Al₄As₃Sb [R3m, #160] | PBEsol | aggregate shear-wave velocity VS 3.050 km s⁻¹ | θD from elastic constants 348.7 K
KNa₅O₂S [Cm, #8] | r2SCAN | aggregate shear-wave velocity VS 2.688 km s⁻¹ | θD from elastic constants 321.0 K
V₂Ni [Fmmm, #69] | PBEsol | aggregate shear-wave velocity VS 3.134 km s⁻¹ | θD from elastic constants 458.9 K
Al₂InSe₂S₂ [Cm, #8] | PBEsol | aggregate shear-wave velocity VS 2.741 km s⁻¹ | θD from elastic constants 333.3 K
Rb₂CaThS₄ [P2/m, #10] | PBEsol | aggregate shear-wave velocity VS 2.366 km s⁻¹ | θD from elastic constants 257.1 K
SrCa₂Mg₆N₆ [P3̄1m, #162] | PET-OMAD-S (machine-learned potential) | aggregate shear-wave velocity VS 4.946 km s⁻¹ | θD from elastic constants 683.3 K
La₃Tl₃Se₂STe₃ [Cm, #8] | MACE-MPA-0 (machine-learned potential) | aggregate shear-wave velocity VS 1.556 km s⁻¹ | θD from elastic constants 156.9 K
Sr₂Mg₂HfScPt₄ [C222, #21] | MACE-MPA-0 (machine-learned potential) | aggregate shear-wave velocity VS 1.670 km s⁻¹ | θD from elastic constants 196.1 K
MgCo5 [P-62m] | PBEsol | aggregate shear-wave velocity VS 2.878 km s⁻¹ | θD from elastic constants 427.6 K
CdHgZn₂TeSe₃ [Cm, #8] | PBE0 | aggregate shear-wave velocity VS 1.845 km s⁻¹ | θD from elastic constants 204.2 K
Zr₈Pt₂AgAu [I4/mmm, #139] | EAM (force field) | aggregate shear-wave velocity VS 1.601 km s⁻¹ | θD from elastic constants 194.5 K
Sr₃CaPt₆Zn₂ [R3m, #160] | PET-MAD-S 1.6 (machine-learned potential) | aggregate shear-wave velocity VS 2.086 km s⁻¹ | θD from elastic constants 257.4 K